Simulation summary

crystal & symmetry & functional & net moment [μB per atom] \\
\hline
orthorhombic YOs$_2$IrB$_2$ & Cmmm & PBE & 0.00 \\
tetragonal Li$_3$TlP$_2$ & I$\bar{4}$2d & r2SCAN & 0.00 \\
ScPt2Al & Fm-3m & r2SCAN & 0.00 \\
hexagonal YbAuIn & P$\bar{6}$2m & PBE & 0.00 \\